Calculated properties

InGaZnO4 in the amorphous state, O atom (neighbours Zn at 1.97 Å (which has 4 O), Zn at 1.98 Å (4 O), In at 2.09 Å (5 O), Zn at 2.27 Å (4 O); 2.37 Å from the defect) at an O vacancy (charge 0; the missing O was bonded to 1 In and 3 Zn; nearest metals Zn at 1.7 Å, Zn at 1.9 Å, In at 2.0 Å, Zn at 2.5 Å and Ga at 3.5 Å) | LAK on r²SCAN geometries (remark: such values missed their lab check; a learned potential made the glass; it may ionize in a larger cell) | electric quadrupole coupling constant C_Q of the O-17 nucleus -1.92 MHz | asymmetry parameter of the nuclear quadrupole interaction 0.66